Simulation summary

When acetylacetone (enol) adsorbed on α-cristobalite SiO2(101) with 2.4 OSiMe3 and 2.4 OH per nm² (undissociated, 0.61 molecules/nm²) is calculated with RPA+rSE@PBEsol//r²SCAN+rVV10 (remark: not checked against measurements; distant slab atoms move, so it may depend on the cell's size; one of several forms of this termination; at best metastable, as a reacted form is lower in r2SCAN+rVV10), the adsorption energy (negative if bound) is -0.74 eV.
When SiMe3Cl adsorbed on Si(100)-(2×1), with one F on each dimer atom (undissociated, 0.85 molecules/nm²) is calculated with r²SCAN+rVV10 (remark: not checked against measurements), the adsorption energy (negative if bound) is -0.51 eV.